| compound | symmetry | case | measured | theory | remark | result |
|---|---|---|---|---|---|---|
| KBaBi | F-43m | - | - | SOGGA | - | volume 46.7 Å³/atom |
| AgC4N3 | Ima2 | -0.8% biaxial strain in the (010) plane | - | HSE06+D3(BJ) | - | computed smallest direct gap 4.641 eV |
| cubic perovskite CsMnCl₃ | - | - | - | HSE06 | - | net magnetic moment 0.00 μB/atom |
| La2O2Te | I4/mmm | - | - | PBEsol+SOC | - | computed smallest direct gap 1.861 eV |
| BaTi2AlO6 | Cm | - | - | PBEsol+DMFT | - | largest lasting moment of a d shell in the paramagnet 0.985 μB; largest instantaneous moment of a d shell 1.384 μB |
| Ni6AlTe2 | I4mm | - | - | PBEsol | - | density of states within about 0.2 eV of the Fermi level 0.635 states/eV per atom |
| Mg₃HfAu₄ | P4/mmm | - | - | HSE06 | - | lowest optical phonon at the zone centre (negative if imaginary) 43.94 cm⁻¹ |
| Zn₄Pd₆SnPb | C2/m | - | - | SOGGA11 | doubtful: it includes the strain energy of another functional's geometry | formation energy -0.43 eV/atom |
| Fe₃Pb₄ | C2/m | at the lattice parameters of Fe₃Sn₄ | - | r2SCAN | - | net magnetic moment 0.00 μB/atom |
| Sc₅Ga₃N₈ | Cmmm | - | - | vdW-DF-cx | doubtful: it includes the strain energy of another functional's geometry | formation energy -1.58 eV/atom |
| Hf₂TiSiO₈ | P2/m | pressure: 6 GPa | - | r2SCAN | - | longest distance from Hf to its first shell of neighbours 2.083 Å; change in volume -2.278 % |
| MnZnCu₂Te₄ | P-42m | - | - | r2SCAN | not the ground state | volume 25.9 Å³/atom |
| C₆H₂B₂Cl₂Se₄ | P-1 | pressure: 2 GPa | - | evGW@r2SCAN | - | computed smallest direct gap 5.006 eV |
| Cd4ZnS5 | I-4m2 | -2.4% biaxial strain in the (001) plane | - | r2SCAN | - | lattice constant a 3.974 Å; lattice constant c 30.12 Å; density 4.714 g/cm³; mean distance to the nearest neighbour 2.477 Å; shortest distance from S to its first shell of neighbours 2.357 Å; longest distance from S to its first shell of neighbours 2.532 Å |
| P₂O₃ | Cmc2₁ | - | P4O6 (monoclinic, P21/m): formation enthalpy = -1640 kJ/mol (298 K) | HSE06 | doubtful: it relaxed to a cell whose proportions differ from the given one's by over 8% | formation energy -1.59 eV/atom |
| TaNb₂TiCo₈ | P3m1 | - | - | PBEsol | without LO-TO splitting | highest zone-center phonon frequency 372 cm-1 |
| Cu₂HPSe₄ | P1 | - | - | GW (G0W0 from r2SCAN) | - | computed smallest direct gap 1.148 eV |
| Sn3Si2C3 | Fmm2 | on the lattice of Ge3Si2C3 | - | LDA | - | density of states within about 0.2 eV of the Fermi level 0.103 states/eV per atom |
| Rb₄OsO₄ | C2/m | - | - | HSE06 | - | formation energy -1.24 eV/atom |
| V₆CrRu | Cmmm | pressure: 20 GPa | - | LDA | - | density of states within about 0.2 eV of the Fermi level 0.929 states/eV per atom |
| Sc₅Bi₄Se | I4/mmm | - | - | SevenNet-0 (machine-learned potential) | - | bulk modulus 61 GPa |
| Sc₂AlInTe₆ | Cm | - | - | r2SCAN+D3(BJ) | doubtful: the cells may differ in a second way, such as a distortion that only some of them made, so their differences needn't come from the stated change | computed band gap 0.00 eV |
| Cu₂SiSe₄ | I-42m | (110) in-plane biaxial strain of +2.4% | - | r2SCAN | - | density of states within about 0.2 eV of the Fermi level 0.805 states/eV per atom; energy relative to the unstrained cell 4.973 meV/atom; mean in-plane stress, positive in tension 1.584 GPa |
| MgTaAu₆ | P4/mmm | (100) in-plane biaxial strain of +1.2% | - | PBEsol | - | volume 17.2 Å³/atom |